{"formula": "Zr₂O", "sg": "P3̄1m", "case": "neutral oxygen vacancy (site 2 of 2), zirconium-rich, 27 atoms/cell", "xc": "DFT-PBEsol", "E_f [eV]": -0.17}
{"formula": "CuGaTe₂ (112̄0)", "sg": "P3m1", "case": "t_film = 8.5 Å", "measured": "bulk CuGaTe2 (chalcopyrite, I-42d): band gap 1.24 eV", "xc": "mBEEF", "computed lowest direct bandgap [eV]": 0.673}
{"formula": "Ba₂AgZn₄Al₃", "sg": "P4̄m2", "case": "silver-site cadmium, 1 out of 4", "xc": "PET-OMat-S (machine-learned potential)", "substitution energy [eV]": -0.03}
{"formula": "MgYAu₂", "sg": "P4/mmm", "case": "neutral gold vacancy, supercell size: 32 atoms", "xc": "TM", "N(E) within ~0.4 eV of E_F [states/eV per atom]": 0.547}
{"formula": "Hf4TiN5", "sg": "I4/m", "case": "(110) surface, 10.0 Å film", "xc": "DFT-HSE06", "remark": "doubtful: it includes the strain energy of another functional's geometry", "surface energy σ [J/m2]": 2.40}
{"formula": "CsH₂I (100)", "sg": "Pmmn", "case": "t_film = 10.8 Å", "xc": "DFT-r2SCAN", "shortest interatomic distance d_min [angstrom]": 0.744}
{"formula": "HfGe₂ (0001)", "sg": "P6₂22", "case": "t_film = 16.3 Å", "xc": "DFT (LDA)", "remark": "doubtful: it includes the strain energy of another functional's geometry", "surface energy σ [J/m2]": 1.85}
{"formula": "MgPtAgGa", "sg": "F-43m", "case": "(110) surface, 4.5 Å film", "xc": "MS-PBEl", "remark": "doubtful", "N(E) within ~0.2 eV of E_F [states/eV per atom]": 0.542}
{"formula": "CdZn₃Se₂Te₂", "sg": "P3m1", "xc": "DFT-PBEsol", "lowest ω_opt(Γ) (< 0 if imaginary) [cm^-1]": 27.34}
{"formula": "Sc5Si3", "sg": "P63/mcm", "xc": "DFT (LDA)", "N(E) within ~0.4 eV of E_F [states/eV per atom]": 0.730}
{"formula": "Pd₁₀InHgSe₂", "sg": "I4/mmm", "xc": "DFT-PBEsol", "heat of formation [eV atom⁻¹]": -0.31}
{"formula": "MgZn₂SSe₂ (100)", "sg": "I4̄m2", "case": "t_film = 7.9 Å", "xc": "DFT (LDA)", "remark": "doubtful: it includes the strain energy of another functional's geometry", "surface energy σ [J/m2]": 0.53}
{"formula": "HfNb₂Cr₂N₅", "sg": "R3m", "case": "chromium-site molybdenum (site 1 of 2), 1 out of 8", "xc": "vdW-DF-cx", "remark": "doubtful: it includes the strain energy of another functional's geometry", "substitution energy [eV]": -0.20}
{"formula": "Pt2Al3", "sg": "P-3m1", "case": "Sn substituting for Al (11-fold site), 1 in 27", "xc": "rev-vdW-DF2", "remark": "doubtful: it includes the strain energy of another functional's geometry", "substitution energy [eV]": 1.34}
{"formula": "MgZnC₂N₄", "sg": "P2/m", "xc": "mBJ", "directional harmonic mean hole mass ⟨1/m_h*⟩⁻¹ [m₀]": 1.160}
{"formula": "Ca₃Pd₉B₂Ge", "sg": "P3̄", "case": "calcium-site lanthanum (12-fold site), 1 out of 9", "xc": "DFT-PBEsol", "N(E) within ~0.4 eV of E_F [states/eV per atom]": 0.333}